DFT results

ωB97M-V/SMD//B3LYP-D4 with no outer waters predicts that aqueous [Ru(C2H3O2)2(H2O)4]⁺ (octahedral, doublet, ligand bound by 2 carboxyl O; ligand, in any protonation state: acetate) has a WBI(Ru–O_carboxyl) of 0.51, a smallest WBI between Ru and a coordinated water molecule of 0.30 and a largest Ru–water Wiberg bond order of 0.38.
dielectric-dependent r2SCAN hybrid on r2SCAN geometries predicts that Si_Ga substitutional defect at a 30° Shockley partial with As core in gallium(III) arsenide (F-43m) (Burgers vector 1/6⟨112⟩, line along ⟨110⟩, glide plane (111), core structure: glide set, with its core atoms paired along the line, one defect per 16.0 Å of line) (remark: the same calculation in r2SCAN missed its lab check in Si; includes the potential of a charged line, which depends on the cell) has an Eb to the dislocation (q = +1, Eb > 0 attractive) of 0.07 eV.
DFT-PBEsol predicts that antipolar orthorhombic (Pbca) Hf0.5Zr0.5O2 with Si on 6.25% of the cation sites (clamped to the polar phase's (001) plane at +3% biaxial strain, in its own lowest orientation, one quasi-random Hf15Zr15Si2O64 cell) (remark: not checked against measurements) has a calculated band-gap energy (counting any defect levels) of 3.6 eV.
DFT-r2SCAN gives interstitial Fe in β-Si3N4 (P63/m) (net spin 3 μB at charge -1 and 2 μB at charge -2, in a metastable form at charge -1) (remark: a lower electronic state was found; such values missed their lab check) a relaxation energy in charge state -1, from the equilibrium geometry of charge state -2 of 1.40 eV, a dimensionless Huang–Rhys coupling constant S for the defect relaxing in charge state -1 from its charge -2 geometry of 36, an accepting-mode phonon energy ħΩ for charge state -1, along the -1/-2 configuration coordinate of 35 meV, a relaxation energy in charge state -2, from the equilibrium geometry of charge state -1 of 1.71 eV, a dimensionless Huang–Rhys coupling constant S for the defect relaxing in charge state -2 from its charge -1 geometry of 24 and an accepting-mode phonon energy ħΩ for charge state -2, along the -1/-2 configuration coordinate of 67 meV.